DFT results

Compound & Symmetry & System & Functional & Remark & Result \\
\hline
Fe7MnN2 & #123 & - & DFT-r2SCAN & - & net spin moment 2.25 μB per atom \\
ordered Sn0.2Si0.8C & #156 & -2.4% biaxial strain in the (0001) plane & DFT-PBE & without LO-TO splitting & highest Γ-point phonon frequency 928 1/cm \\